First-principles data

rock-salt magnesia, cobalt substituting for magnesium, +1 charge state, 1 × 10²⁰ defects per cm³, at 300 K within the relaxation time approximation, excluding scattering by free carriers / HSE06 (partly with r2SCAN force constants) + T-matrix and Boltzmann transport (remark: the same calculation in r2SCAN missed its lab check on dopants that give free carriers; the defect's scattering is probably a little low) / vibrational frequency below which modes carry 50% of the phonon heat flux 5.9 THz / phonon MFP at 50% thermal conductivity accumulation 36 nm
aqueous C6H5O⁻, singlet; ligand, in any protonation state: phenolate / ωB97M-V/SMD//B3LYP-D4 with no outer waters / q_IAO(most negative donor atom) -0.88 e
amorphous 10:1:1 indium-gallium-zinc oxide, O atom (bonded to 4 In; 3.90 Å from the defect) at interstitial H (charge +1; as a hydroxyl; nearest metals Ga at 2.4 Å, In at 2.6 Å, In at 2.9 Å, In at 3.1 Å and In at 3.3 Å) / r2SCAN (remark: not checked against measurements; a learned potential made the glass; includes a lasting rearrangement of the glass; without the cell's charged background, about 0.2 eV higher per unit of positive charge; with the core hole its sign may differ) / initial-state O 1s core-level binding energy shift relative to the O average in the defect-free film -0.36 eV / initial-state ΔBE(O 1s) vs. the same atom without the defect -0.01 eV
diamond cubic elemental silicon, gold on a lattice site, net magnetization 2 μB (q = +1), 1 μB (q = 0) / HISS (remark: the spin is unsure; such values missed their lab check) / PL FWHM (0 K, electron capture, initial charge +1) 0.07 eV / full width at half maximum of the emission band at 0 K for hole capture at charge 0 0.12 eV
gaseous Zr(NH2)(NMe2)⁻, anion of: amido(dimethylamido)zirconium / ωB97M-V//ωB97X-D3(BJ) / ground-state 2S + 1 value 2
amorphous InGaZnO4 of low density (4.75 g/cm³), O atom (bonded to 1 In, 1 Ga and 1 Zn; 3.30 Å from the defect) at an O vacancy holding one H (charge -1; as H on metal; the missing O was bonded to 3 In; nearest metals In at 2.0 Å, In at 2.2 Å, In at 2.3 Å, Ga at 3.2 Å and Zn at 3.6 Å) / LAK on r2SCAN geometries (remark: such values missed their lab check; a learned potential made the glass; it may ionize in a larger cell; metals trap two of the electrons, and in HSE06 such forms are almost never as stable as charge +1) / oxygen-17 quadrupolar coupling C_Q 3.66 MHz
gas-phase reaction in which HI adds oxidatively to the acetylacetonato complex Ir(acac)(CO)2 to produce IrH(acac)I(CO)2, acac: acetylacetonate / transition-state theory with Eckart tunneling on PBE0-D3(BJ)//ωB97X-D3(BJ) (remark: the same calculation in ωB97M-V missed its lab check on rates; may be far slower at low pressure) / log10 of the high-pressure-limit rate constant (cm³ molecule⁻¹ s⁻¹) at 100 °C -16.1 / log10 of the high-pressure-limit rate constant (cm³ molecule⁻¹ s⁻¹) at 200 °C -15.6 / log10 of the high-pressure-limit rate constant (cm³ molecule⁻¹ s⁻¹) at 300 °C -15.2 / log10 of the high-pressure-limit rate constant (cm³ molecule⁻¹ s⁻¹) at 400 °C -14.9
CFBrI + F channel of gas-phase CF2BrI dissociation / ωB97M-V//ωB97X-D3(BJ) (remark: not checked against measurements) / dissociation energy at 0 K 4.84 eV
beta-trisilicon tetranitride, carbon substituting for nitrogen adjacent to germanium substituting for silicon, charge -1, on the N site with 3 Si at 1.73 to 1.74 Å, atom: C with 2 Si at 1.73 Å and 1 Ge at 1.80 Å, part of the defect / PBEsol ΔSCF on r2SCAN geometries (remark: such values missed their lab check) / C 1s binding energy minus that of carbon substituting for silicon in charge state 0 -8.29 eV
CF4/α-Al2O3(0001) (clean surface), molecular adsorbate, areal density 0.73 nm⁻² / HSE06-D3//r2SCAN+rVV10 (remark: not checked against measurements) / energy of adsorption, negative when adsorption is favorable -0.34 eV
reaction cyclo[C(CH2CH3)CH2CH2CHCH]* → EtCpH* + H* on Al/Ni-terminated NiAl(110), EtCpH: 1-ethylcyclopentadiene / optB88-vdW//rev-vdW-DF2 (remark: not checked against measurements) / reaction energy E_rxn, non-interacting separate adsorbates 0.15 eV
amorphous 1:4:1 indium-gallium-zinc oxide, nearest metal to an H on metal at an O vacancy holding two H (charge 0) / HSE06 on r2SCAN geometries (remark: such values missed their lab check; a learned potential made the glass) / mean absolute ⁷¹Ga quadrupolar coupling constant C_Q over 4 sites where that atom is Ga 23.3 MHz / minimum absolute ⁷¹Ga quadrupolar coupling constant C_Q among 4 sites where that atom is Ga 18.8 MHz / maximum absolute ⁷¹Ga quadrupolar coupling constant C_Q among 4 sites where that atom is Ga 29.3 MHz / ⁷¹Ga NMR C_Q magnitude spread (1σ, 4 sites where that atom is Ga) 4.8 MHz
SiHF3 adsorbed on Si-terminated MnP-type RhSi(011) (axes b < a < c) / detailed balance with unit sticking on rev-vdW-DF2 (remark: this method missed its lab check on binding energies) / log10 k_des (s⁻¹) at 200 °C 13.0 / log10 k_des (s⁻¹) at 300 °C 13.2 / log10 k_des (s⁻¹) at 400 °C 13.4
the reaction SiCl2CH2CHCH2* → SiClCH2CHCH2* + Cl* on Ni-terminated δ-Ni2Si(100) (axes b < a < c) / RPBE//rev-vdW-DF2 / E_a from the adsorbed reactant 0.32 eV
reactant-side complex (gas-phase ligand exchange, SiCl(CH3)3 + BH3 → SiH(CH3)3 + BH2Cl), multiplicity = 1 / ωB97X-D3(BJ) / scissile Si–Cl bond distance 2.12 Å / Mayer bond index of the Si-Cl bond that the reaction cleaves 0.92 / scissile B–H bond distance 1.20 Å / Mayer bond index of the B-H bond that the reaction cleaves 0.95 / silicon–hydrogen distance for the bond that the reaction forms 3.14 Å / MBO(Si–H) for the bond formed during the reaction 0.00
B2 adsorbed on the Mo(110) surface / r2SCAN+rVV10//rev-vdW-DF2 (remark: the same calculation in rev-vdW-DF2 missed its lab check) / ΔE_f [BH3(g)/H2(g) reference] -2.36 eV
amorphous Si4O5N2, one H2 molecule, at one cell's bottleneck, in a ring of 7 Si, 3 N and 4 O atoms, centred 2.22 Å from the nearest atom of the undisturbed glass, closest contact H to O 2.25 Å, at the transition state / r2SCAN+rVV10 (remark: a learned potential made the glass) / largest harmonic wavenumber of the guest species with the host immobilized 4400 cm-1 / 2nd highest harmonic frequency of the guest (host atoms fixed) 720 cm-1 / 3rd highest harmonic normal-mode frequency of the gas species with the glass network fixed 560 cm-1 / harmonic wavenumber ν̃ of the 4th highest guest mode in a rigid glass matrix 420 cm-1 / harmonic wavenumber ν̃ of the 5th highest guest mode in a rigid glass matrix 280 cm-1
an adlayer of SiCl on Si-terminated NiSi2(111), 1.15 nm² cell / optB88-vdW//rev-vdW-DF2 (remark: not checked against measurements; the surface itself rearranges) / ΔE_f per adsorbate at θ = 6.9 nm⁻² (ref. SiH4(g), HCl(g), H2(g)) -1.14 eV / ΔE_f per adsorbate at θ = 7.8 nm⁻² (ref. SiH4(g), HCl(g), H2(g)) -1.11 eV
isolated neutral Al–Ga diatomic system, lowest-lying state found, measured from the free-atom dissociation limit / scalar-relativistic ωB97M-V (remark: not checked against measurements) / energy relative to the separated atoms at R = 1.8 Å 1.820 eV / energy relative to the separated atoms at R = 2 Å -0.088 eV / energy relative to the separated atoms at R = 2.2 Å -0.913 eV
GeF⁺ formation via neutral loss of NH2 from GeF(NH2)⁺ in the gas phase / ωB97M-V//ωB97X-D3(BJ) (remark: not checked against measurements) / dissociation energy at 0 K 1.67 eV
uncovered (111) face of rhodium, Cl atom (bonded to Zr, and to Rh of the surface; one of 4 alike) of intact adsorbed ZrCl4, adsorbate coverage of 1.01 per nm² / r2SCAN ΔSCF on r2SCAN+rVV10 geometries (remark: not checked against measurements) / Cl 2p3/2 XPS chemical shift referenced to Cl bonded to Zr in the free ZrCl4 molecule after addition of the adsorbate-free surface's work function -2.53 eV / initial-state Cl 2p3/2 chemical shift referenced to Zr-bonded Cl in the free ZrCl4 molecule, after adding the surface's pre-adsorption work function 0.11 eV / final-state component ΔE_final of the Cl 2p3/2 shift from Cl bonded to Zr in ZrCl4 gas, after addition of the work function of the surface without adsorbate -2.64 eV
the aqueous cleavage of the Si-Si bond of SiH(GeH3)2-SiH3 (a cluster model of SiGe) by OH⁻, 3 further explicit waters, etchant at 1 mol/L, associative path / ωB97M-V/C-PCM//B3LYP-D4 (remark: this method missed its lab check; the change with temperature is unreliable) / log10 of the per-bond transition state theory rate in s⁻¹ at 80 °C in 1 M etchant 3.9
tetragonal (P42/nmc) Hf0.5Zr0.5O2 with Ga on 6.25% of the cation sites and compensating vacancies on 1.56% of the O sites, clamped to the polar phase's (111) plane at +3% biaxial strain, in its own lowest orientation, one quasi-random Hf15Zr15Ga2O63 cell / PBEsol (remark: not checked against measurements; the tetragonal cell is distorted, and is tetragonal only on average) / shortest axis of the pseudocubic unit cell 5.091 Å / intermediate-length cell edge in the pseudocubic setting 5.104 Å / longest cell edge in the pseudocubic setting 5.234 Å
reaction Al(C2H5)3(g) + Rh(CH2CHCH2)(CO)2(g) → RhAl(s) + CH3CHCH2(g) + 3 C2H4(g) + 2 CO(g) + H2(g) / rev-vdW-DF2 (remark: this method missed its lab check, putting depositions too far uphill) / reaction energy (electronic) 1.18 eV / reaction free energy at 200 °C with each gas at 1 bar -2.39 eV / reaction free energy at 300 °C with each gas at 1 bar -3.05 eV / reaction free energy at 400 °C with each gas at 1 bar -3.69 eV
process ZrO(g) + e⁻ → Zr⁺(g) + O(g) + 2e⁻ / B2GP-PLYP-D3(BJ)//ωB97X-D3(BJ) (remark: not checked against measurements; a ground state's spin is unsure; an atom's spin-orbit lowering may be too small) / thermodynamic threshold energy at 0 K 14.36 eV
isolated neutral Mn–Nb diatomic system, lowest electronic state found, interaction energy divided by the bare nuclear Coulomb repulsion / scalar-relativistic r2SCAN (remark: not checked against measurements) / Coulomb screening function at an internuclear distance of 0.6 Å 0.0383 / Coulomb screening function at an internuclear distance of 0.7 Å 0.0249 / Coulomb screening function at an internuclear distance of 0.8 Å 0.0157 / Coulomb screening function at an internuclear distance of 0.9 Å 0.00993 / Coulomb screening function at an internuclear distance of 1 Å 0.00632 / Coulomb screening function at an internuclear distance of 1.1 Å 0.00396
monoclinic zirconium oxide in P2_1/c, fluorine interstitial adjacent to the hydrogen interstitial, charge 0, atom: F with 3 Zr at 2.14 to 2.42 Å and 6 O at 2.27 to 2.63 Å, part of the defect / r2SCAN ΔSCF (remark: such values missed their lab check, which had only other elements) / F 1s binding energy minus that of fluorine substituting for oxygen in charge state +1 -1.65 eV / initial-state contribution to the F 1s core-level shift relative to substitutional F on the O site in charge state +1 -1.51 eV / final-state screening term in ΔE_B(F 1s) relative to F_O(q = +1) -0.14 eV
amorphous 1:3:6 indium-gallium-zinc oxide, O atom (bonded to 1 Ga and 2 Zn; to 1 Ga and 3 Zn without the defect; 2.85 Å from the defect) at interstitial H (charge +1; as a hydroxyl; nearest metals Ga at 2.4 Å, Zn at 2.6 Å, Zn at 2.7 Å, Zn at 2.8 Å and Ga at 3.2 Å) / r2SCAN (remark: such values missed their lab check; a learned potential made the glass) / oxygen-17 quadrupolar coupling C_Q 4.78 MHz / EFG asymmetry parameter η 0.57
cubic diamond (carbon), tungsten on a lattice site, 1×10^20 uncharged defects per cm³, each with 2 unpaired electrons / HSE06 (partly with r2SCAN force constants) + T-matrix and Boltzmann transport (remark: the same calculation in r2SCAN missed its lab check; leaves out scattering by the defect's spin or reorientation; from a small supercell, whose images affect the defect strongly) / thermal conductivity (lattice part, 200 K) 473 W/(m K) / thermal conductivity (lattice part, 400 K) 431 W/(m K) / thermal conductivity (lattice part, 600 K) 406 W/(m K)
tungsten silicide, crystal surface cut parallel to the (3 2 -1) plane, C11b structure, unreconstructed, vicinal to (110), third lowest-energy edge termination in PBEsol at midway chemical potentials, whose least coordinated atom is W with 5 neighbours, with 1 fewer Si atom per period than the crystal and its terraces would have / LDA on rescaled PBEsol geometries (remark: not checked against measurements) / surface energy σ (chemical potentials midway between the pure elements' limits) 3.24 J/m2
platinum in Fm-3m, (111)-oriented surface, relaxed 1×1 slab, 15.9 Å thick, cleaved across a 2.27 Å interlayer gap / r2SCAN (remark: a lower, probably false magnetic state was set aside) / electron work function 5.75 eV [observed: work function 5.9 eV ((111) face, clean surface)]
reaction RuO(dmpd)* → Ru(dmpd)* + O* on Ru(10-15), dmpd: 2,4-dimethylpentadienyl / rev-vdW-DF2 (remark: this method missed its lab check; the barrier may be too low, as DFT didn't follow the whole path) / E_a from the adsorbed reactant 0.40 eV